r²SCAN run on ThPa2Fe [Cmcm] finished: Th 6d PDOS at EF (states/eV/Th atom) = 0.52, Th 5f PDOS at EF (states/eV/Th atom) = 0.27, Pa 6d PDOS at EF (states/eV/Pa atom) = 0.52, Pa 5f PDOS at EF (states/eV/Pa atom) = 1.01, Fe 3d PDOS at EF (states/eV/Fe atom) = 0.40
r²SCAN run on BaTa2F12 [P1] finished: incompressibility = 20 GPa
r2SCAN+rVV10 run on Sn2O(C4O4)·H2O [C2/m] finished: occupation n_2p per C atom = 2.2, occupied C 2p band centre relative to the VBM = -6.91 eV, occupation n_2p per O atom = 4.8, occupied O 2p band centre relative to the VBM = -5.14 eV
r²SCAN run on Ba2ZrTcO6 [Fm-3m] finished: mean atomic volume = 14.0 Å³ per atom
r2SCAN+U run on Cu2V6O15 [P-1] (remark: metallic, and in good metals electrons carry most of the heat) finished: ratio of bulk modulus to shear modulus = 2.18, longitudinal speed of sound = 6.04 km/s, transverse acoustic velocity = 3.22 km/s, average elastic wave velocity vm = 3.60 km/s, Debye temperature = 473 K, minimum lattice thermal conductivity κ_min = 1.4 W/(m·K)
r²SCAN run on LaY2In2 [Cmcm] finished: shortest Y–In bond length = 3.18 angstrom, shortest La–In bond length = 3.35 angstrom
r²SCAN run on BiNbO4 [C2] finished: ⟨V_Bader⟩(Bi) = 20.3 Å^3, ⟨V_Bader⟩(Nb) = 9.8 Å^3, ⟨V_Bader⟩(O) = 15.6 Å^3
r2SCAN+rVV10 run on SrLaAuTe2Se [Cmcm] finished: calculated Eg^dir = 1.17 eV, calculated fundamental gap including spin–orbit effects = 1.04 eV
r2SCAN+U run on Li2MnSn3O8 [R-3m] finished: basal-plane hole effective mass = 16 m₀
r²SCAN run on Hf2TiNi4Si4 [Immm] finished: incompressibility = 186 GPa
r2SCAN+rVV10 shifted to the HSE06 gap run on Gd2SnAt2 [P-3m1] finished: n⊥c (λ = 589 nm) = 1.99, index of refraction for c-polarized light (589 nm) = 3.37
r²SCAN run on AcH2 [Fm-3m] finished: incompressibility = 56 GPa
r²SCAN run on Rb2ZnCl2F2 [I4/mmm] finished: occupation n_2p per F atom = 5.8, occupied F 2p band centre relative to the VBM = -1.78 eV
r²SCAN run on Ba6RhPdAu [P-31c] finished: mean Bader charge on barium atoms = 0.88 e, mean Bader charge on rhodium atoms = -1.91 e, mean Bader charge on palladium atoms = -1.63 e, mean Bader charge on gold atoms = -1.58 e
r2SCAN+U+rVV10 run on C5H6N2NiO6 [P-1] finished: elastic modulus c11 = 64.1 GPa, elastic modulus c12 = 25.8 GPa, elastic modulus c13 = 35.0 GPa, elastic modulus c22 = 36.8 GPa, elastic modulus c23 = 40.2 GPa, elastic modulus c33 = 180 GPa
r2SCAN+rVV10 run on Tl2MnGeTe4 [I-42m] finished: me* (∥ ab) = 0.36 m₀, c-axis electron effective mass = 0.37 m₀
r2SCAN+U run on CrPO4 [Pnma] finished: ratio of bulk modulus to shear modulus = 1.27, longitudinal speed of sound = 6.96 km/s, transverse acoustic velocity = 4.31 km/s, average elastic wave velocity vm = 4.75 km/s, Debye temperature = 642 K, minimum lattice thermal conductivity κ_min = 1.8 W/(m·K)
r²SCAN run on Ba2NiCuN [P4/mmm] finished: Vzz at the Ba nucleus = -26.4 ×10²¹ V/m², EFG asymmetry parameter η at the Ba site = 0.51, absolute value of the nuclear quadrupole coupling constant of barium = 150 MHz, Ba NQR frequency ν_NQR (highest line) = 78.3 MHz, Vzz at the Ni nucleus = -2.80 ×10²¹ V/m², EFG asymmetry parameter η at the Ni site = 0.00
r²SCAN run on Ta5VFe4 [P4/mmm] finished: average interband dielectric loss factor ε″ over the 800–2500 nm band = 44
r²SCAN run on CaAuSi2 [P2_1/m] finished: ⟨V_Bader⟩(Ca) = 13.6 Å^3, ⟨V_Bader⟩(Au) = 25.5 Å^3, ⟨V_Bader⟩(Si) = 19.6 Å^3
r²SCAN run on Ta3Ru4Zn [Pmmm] finished: ⟨V_Bader⟩(Ta) = 13.0 Å^3, ⟨V_Bader⟩(Ru) = 17.7 Å^3, ⟨V_Bader⟩(Zn) = 11.5 Å^3
r2SCAN+U+rVV10 run on Rb2MnCl4 [I4/mmm] finished: occupation n_4p per Rb atom = 6.0, occupied Rb 4p band centre relative to the VBM = -9.26 eV, occupation n_3d per Mn atom = 5.2, occupied Mn 3d band centre relative to the VBM = -2.57 eV, occupation n_3p per Cl atom = 5.7, occupied Cl 3p band centre relative to the VBM = -1.89 eV
r²SCAN run on MgZrZn6 [Amm2] finished: interband part of Im ε(ω) at a photon energy of 3 eV = 16, interband part of Im ε(ω) at a photon energy of 5 eV = 7.5
r²SCAN run on CaRuIrP2 [P3221] finished: Vzz at the Ca nucleus = -2.33 ×10²¹ V/m², EFG asymmetry parameter η at the Ca site = 0.39, absolute value of the nuclear quadrupole coupling constant of calcium = 2.30 MHz, Ca NQR frequency ν_NQR (highest line) = 0.485 MHz, Vzz at the Ru nucleus = 7.83 ×10²¹ V/m², EFG asymmetry parameter η at the Ru site = 0.20